DFT results

r2SCAN ΔSCF predicts that a Zn atom (neighbours O at 1.93, 2.06, 2.11 and 2.44 Å; H at 1.71 Å; nearest metal Zn at 2.72 Å; 1.71 Å from the defect) at an O vacancy holding two H (charge 0; as two H on metals; the missing O was bonded to 2 In, 1 Ga and 1 Zn; nearest metals Ga at 2.1 Å, In at 2.2 Å, Zn at 2.3 Å, In at 2.5 Å and Zn at 3.2 Å) in amorphous InGaZnO₄ (remark: not checked against measurements; a learned potential made the glass) has a core-level Zn 2p binding-energy shift (relative to its element's mean in the defect-free film) of -0.43 eV.